Computed values

Calculations on the reaction Ga* + 3 F* + iPrOH(g) → Ga vacancy + GaF2(OiPr)(g) + HF(g) at a top Ga atom (originally bonded to 3 F and 2 O) on fluorinated β-Ga2O3(010) with 11.6×10¹⁴ F/cm² (lateral cell area of 1.37 nm²) with RPBE//r2SCAN+rVV10 (remark: r2SCAN+rVV10 missed its lab check on which materials etch; the surface is metastable, as it has a lower form) yield an overall reaction energy per atom removed of 2.45 eV.
With scalar-relativistic r2SCAN, we obtain for the isolated neutral Ni–Mo diatomic system (lowest state found, repulsive part of V(R), classical collision of moving Mo with stationary Ni, lab-frame projectile energy) (remark: not checked against measurements) a nuclear stopping cross section (at 263 eV) of 460 eV Å², a nuclear stopping cross section (at 790 eV) of 887 eV Å², a nuclear stopping cross section (at 2635 eV) of 1700 eV Å² and a nuclear stopping cross section (at 7904 eV) of 2740 eV Å².
With DD-r2SCAN, we obtain for an oxygen divacancy in α-quartz silica (ground-state configuration in each charge state) (remark: not checked against measurements) a lowest principal value of the elastic dipole (positive if it expands the crystal) (charge 0) of -11.5 eV, a middle principal value of the elastic dipole (positive if it expands the crystal) (charge 0) of -3.9 eV and a highest principal value of the elastic dipole (positive if it expands the crystal) (charge 0) of 0.3 eV.
With RPBE//rev-vdW-DF2, we obtain for the reaction Al(N(CH3)2)(CH3)2* → Al(CH3)2* + N(CH3)2* on Mo(111) (remark: this method puts whole depositions too far uphill) a reaction energy (each species adsorbed separately) of 0.20 eV.
With r2SCAN, we obtain for an O atom (neighbours Zn at 2.03 Å (which has 4 O), In at 2.19 Å (4 O), In at 2.21 Å (5 O), In at 2.23 Å (5 O); 3.51 Å from the defect) at an O vacancy (charge +1; the missing O was bonded to 3 In; nearest metals In at 2.1 Å, In at 2.2 Å, In at 2.3 Å, Ga at 3.0 Å and Ga at 3.4 Å) in a-InGaZnO (In:Ga:Zn = 3:2:1) (remark: a learned potential made the glass; it may ionize in a larger cell; this form is never the stable one in HSE06) a net s spin on the atom (in its PAW sphere) of 0.006 electrons and a net p spin on the atom (in its PAW sphere) of 0.035 electrons.
With DD-RSH-CAM, we obtain for an interstitial Cr atom in anatase titanium dioxide (remark: a lower state may be missing; less sure for a partly filled d or f shell; an unsure finite-size correction; this method missed its lab check) a transition level above valence band (+5/+4) of 0.66 eV and a transition level below conduction band (+5/+4) of 4.00 eV.
With detailed balance with unit sticking on RPBE//rev-vdW-DF2, we obtain for RuO2(ads) on Ru(10-11) (remark: the same calculation in rev-vdW-DF2 missed its lab check on binding energies) a log10 of the desorption rate constant in s⁻¹ (200 °C) of -31.8, a log10 of the desorption rate constant in s⁻¹ (300 °C) of -23.1 and a log10 of the desorption rate constant in s⁻¹ (400 °C) of -17.0.
With r2SCAN ΔSCF on HSE06 geometries, we obtain for an O atom (bonded to 4 La at 2.31 to 2.96 Å; 5.3 Å into the amorphous La2O3 from the interface) in a stack of amorphous La2O3 on amorphous SiO2 (remark: atoms' shifts narrowly missed their lab check; one small model of the interface) a core-level O 1s binding-energy shift (relative to the mean line inside the amorphous La2O3) of -0.16 eV.